r2SCAN meta-GGA run on RbNaAgSb (P21/m) finished: unit-cell edge length a = 5.934 Å, lattice constant b = 5.860 Å, c-axis length = 7.596 Å
HSE06 hybrid DFT run on lutetium orthovanadate (LuVO4) (C2/c, monoclinic), point defect Y_{V}, 1-in-4 replacement finished: unit-cell edge length a = 5.161 Å, c-axis length = 11.00 Å, doped-site bond distance d_avg, averaged over the 4 nearest neighbours = 2.165 Å, ΔV_atom/V_atom = 7.217 %